Simulation summary

compound & space group & system & theory & remark & result \\
\hline
cubic sodium & Im$\bar{3}$m, no. 229 & Bi substitutional, 1 in 32 & r2SCAN meta-GGA & doubtful & change in volume per atom -3.312 % \\
orthorhombic La$_2$RhSn$_4$ (010) & Amm2, no. 38 & 11.5 Å film & optB88-vdW & doubtful: the cell's symmetry or starting geometry may have kept it from a lower structure & density of states within about 0.2 eV of the Fermi level 0.741 states/eV per atom \\